DFT results

Crystal, Case, Functional, Remark, Potential energy (relative to the slab at rest and the projectile far away) [eV]
Br-Si(100)(2×1) with one Si-Br bond on each dimer atom, "one impact of a neutral 50 eV Ar atom, incident along the normal, on a line that passes 0.53 Å from Si 2.5 Å below the top and 1.39 Å from Si 3.8 Å below the top, slab at 0 K, at the moment of the greatest force on the projectile", PBEsol on r2SCAN geometries, "not checked against measurements; one trajectory, not a mean", 23.41